First-principles data

[r2SCAN on HSE06 geometries] monoclinic ZrO2, Zn_Zr, charge -1, spin 1/2, about C1 symmetry, nucleus: O with 2 Zr at 2.08 to 2.13 Å and 1 O at 2.39 Å, with the most spin (remark: this charge is never the stable one; in a test radical the isotropic part was over 25% off the all-electron value): isotropic ¹⁷O HFCC = -83.9 MHz, ¹⁷O anisotropic hfi parameter (A∥ − a)/2 = -107 MHz
[PBEsol on HSE06 geometries] MgO, Ga_Mg-V_Mg pair, charge 0, spin 1/2, about Cs symmetry, nucleus: O with 5 Mg at 2.00 to 2.06 Å, 3.05 Å from the atom with the most spin, mean of 2 alike (remark: HSE06, which gave the structure, may spread the hole too far): isotropic ¹⁷O HFCC = -2.65 MHz, ¹⁷O anisotropic hfi parameter (A∥ − a)/2 = -9.64 MHz, ¹⁷O NQCC = 1.05 MHz, atomic spin population (Voronoi partitioning) = 0.064 electrons
[HSE06] α-Al2O3 (R-3c), Os on Al's site, charge -2, spin 1/2, about C1 symmetry, nucleus: O with 4 Al at 1.84 to 2.01 Å, 3.2 Å from the atom with the most spin (remark: this charge is never the stable one): isotropic ¹⁷O HFCC = -6.96 MHz, ¹⁷O anisotropic hfi parameter (A∥ − a)/2 = -0.79 MHz, ¹⁷O NQCC = 2.06 MHz, η_EFG = 0.48, atomic spin population (Voronoi partitioning) = 0.006 electrons, s-orbital spin population in the atom's PAW sphere = 0.001 electrons
[DD-PBE0 on HSE06 geometries] monoclinic HfO2 (P2_1/c), S_O-Y_Hf pair, charge 0, spin 1/2, on the O site with 3 Hf at a mean 2.08 Å, about C1 symmetry, nucleus: O with 3 Hf at 2.11 to 2.24 Å and 1 Y at 2.32 Å, 2.92 Å from the atom with the most spin (remark: this charge is never the stable one): isotropic ¹⁷O HFCC = -12.7 MHz, ¹⁷O anisotropic hfi parameter (A∥ − a)/2 = -5.78 MHz, ¹⁷O NQCC = 0.45 MHz, atomic spin population (Voronoi partitioning) = 0.039 electrons
[DD-PBE0 on HSE06 geometries] α-quartz SiO2 (P3_221), B_Si-Na_i pair, charge -1, spin 1/2, about C1 symmetry, nucleus: O with 2 Si at 1.60 to 1.75 Å and 1 Na at 2.23 Å, 1.75 Å from the atom with the most spin (remark: this charge is never the stable one): isotropic ¹⁷O HFCC = -167 MHz, ¹⁷O anisotropic hfi parameter (A∥ − a)/2 = -15.8 MHz, ¹⁷O NQCC = -4.83 MHz, atomic spin population (Voronoi partitioning) = 0.130 electrons
[DD-PBE0 on HSE06 geometries] ZrHfO4 (Pc), Al_Hf-F_O pair, polar orthorhombic phase, Hf and Zr in alternate (001) planes, charge -1, spin 1/2, on the O site with 2 Hf and 1 Zr at a mean 2.11 Å, about C1 symmetry, nucleus: O with 2 Hf at 2.03 to 2.16 Å and 1 Zr at 2.12 Å, 3.51 Å from the atom with the most spin: isotropic ¹⁷O HFCC = -21.2 MHz, ¹⁷O anisotropic hfi parameter (A∥ − a)/2 = -3.37 MHz, ¹⁷O NQCC = 1.70 MHz, atomic spin population (Voronoi partitioning) = 0.052 electrons
[HSE06] beta-Ga2O3, Be_Ga-F_O pair, charge +1, spin 1/2, on the Ga site with 4 O at a mean 1.84 Å and the O site with 3 Ga at a mean 1.91 Å, about C1 symmetry, nucleus: O with 1 Be at 1.74 Å and 2 Ga at 1.93 to 2.13 Å, with the most spin: isotropic ¹⁷O HFCC = -66.9 MHz, ¹⁷O anisotropic hfi parameter (A∥ − a)/2 = -117 MHz, ¹⁷O NQCC = -10.3 MHz, η_EFG = 0.21, atomic spin population (Voronoi partitioning) = 0.754 electrons, s-orbital spin population in the atom's PAW sphere = 0.014 electrons